formula  symmetry  system  theory  result  lab value
Ga4SnS4  Pa-3  (210) surface  DFT (r2SCAN)  surface energy σ 0.69 J m⁻²  -
Pr4UN5  I4/m  -  r2SCAN+rVV10  incompressibility 150 GPa  -
Ca2Pt2Ag  Immm  -  DFT (r2SCAN)  shear modulus G 30 GPa; Young's modulus E 81 GPa  -
LuHfN2  I41/amd  -  DFT (r2SCAN)  ρ_calc 12.92 g/cm3; atomisation energy per atom 7.07 eV per atom; electronic density of states at the Fermi level N(E_F) 0.217 per eV per atom  -
ScIn8(AsF6)7F6  R-3  -  DFT (r2SCAN)  ρ_calc 4.19 g/cm3; energy above the convex hull of competing phases 309 meV atom⁻¹; atomisation energy per atom 3.66 eV per atom  -
Ca3InP3  Pnma  -  the study of doping limits (r2SCAN+rVV10, against HSE06's band edges)  CBM energy minus n-type Fermi-level pinning energy 0.041 eV; lowest Fermi level attainable by p-type doping, referenced to the VBM -0.04 eV  -
wurtzite InSb  -  -  r2SCAN+rVV10  ρ_calc 5.67 g/cm3; energy above the convex hull of competing phases 9 meV atom⁻¹; atomisation energy per atom 2.91 eV per atom  InSb (F-43m): density = 5.78 g/cm³ (300 K); InSb (zincblende, F-43m): cohesive energy = 2.8 eV per atom
Mg4Ni5Sb4  R3m  -  DFT (r2SCAN)  net magnetic moment μ 0.00 μB/atom  -